At the PBEsol level, L12 TaCo3 (Pm-3m) shows a density of 12.85 g/cm^3 and a density of states at the Fermi energy of 0.83 per eV per atom. Experiment gives TaCo3 (Pm-3m) a density of 12.25 g/cm³ (α, Cu3Au type, X-ray density, metastable phase, X-ray diffraction).

According to r2SCAN+D4, Ti2Nb2S5 (R3m) has a density of 4.95 g/cm^3, an energy relative to competing phases of 66 meV/atom and a density of states at the Fermi energy of 0.35 per eV per atom.

According to r2SCAN+U, MnPa2O6 (Cmcm) has a density of 9.00 g/cm^3 and an energy relative to competing phases of 5 meV/atom.

At the r2SCAN+rVV10 level, KI (P6_3/mmc) shows a density of 2.56 g/cm^3, an energy relative to competing phases of 94 meV/atom and a cohesive energy (E_coh) of 2.79 eV atom⁻¹. In the lab, KI (Fm-3m) shows a cohesive energy of 2.7 eV per atom. In the lab, KI (cubic, Fm-3m) shows a density of 3.13 g/cm³ (specific gravity).

At the r2SCAN+rVV10 level, AgInTe2 (P-4m2) shows a density of 5.94 g/cm^3 and a cohesive energy (E_coh) of 3.02 eV atom⁻¹. In experiments on AgInTe2 (I-42d), the cohesive energy is 2.68 eV per atom (mass spectrometry). In experiments on AgInTe2 (chalcopyrite, I-42d), the density is 6.12 g/cm³ (X-ray).

According to r²SCAN, K4PdSn4 (F-43m) has a density of 4.20 g/cm^3, a cohesive energy (E_coh) of 2.48 eV atom⁻¹ and a density of states at the Fermi energy of 0.052 per eV per atom.

According to r2SCAN+U, LiMn3O6 (P2_1/m) has a density of 4.60 g/cm^3 and an energy relative to competing phases of 63 meV/atom.

At the r²SCAN level, Zr5Al3B (P63/mcm) (no spin) shows a density of 5.34 g/cm^3, a cohesive energy (E_coh) of 5.56 eV atom⁻¹ and a density of states at the Fermi energy of 0.697 per eV per atom.

According to r2SCAN+U, CsCoF4 (P4/nmm) has a density of 4.58 g/cm^3 and an energy relative to competing phases of -40 meV/atom.

According to r2SCAN+rVV10, RbMn4AsSe3 (Amm2) has a density of 4.16 g/cm^3, an energy relative to competing phases of 41 meV/atom and a cohesive energy (E_coh) of 3.75 eV atom⁻¹.

At the r2SCAN+U level, Cd2CoO4 (Fddd) shows a density of 6.18 g/cm^3 and an energy relative to competing phases of 146 meV/atom.

At the r²SCAN level, Li2MgNi4O8 (C2/m) shows a density of 5.05 g/cm^3, a cohesive energy (E_coh) of 4.61 eV atom⁻¹ and a density of states at the Fermi energy of 0.086 per eV per atom.

According to PBE, TiFeB (P-62m) has a density of 6.20 g/cm^3, an energy relative to competing phases of -18 meV/atom, a cohesive energy (E_coh) of 6.18 eV atom⁻¹ and a density of states at the Fermi energy of 0.36 per eV per atom.

According to r2SCAN+rVV10, AuO (I4_1/a) has a density of 11.51 g/cm^3 and a cohesive energy (E_coh) of 3.34 eV atom⁻¹.

At the r2SCAN+rVV10 level, KGdCuI5 (C2/c) shows a density of 4.67 g/cm^3, an energy relative to competing phases of 56 meV/atom and a cohesive energy (E_coh) of 3.30 eV atom⁻¹.

According to r²SCAN, UCo3 (Pm-3m) has a density of 13.17 g/cm^3, an energy relative to competing phases of -6 meV/atom, a cohesive energy (E_coh) of 4.99 eV atom⁻¹ and a density of states at the Fermi energy of 0.47 per eV per atom.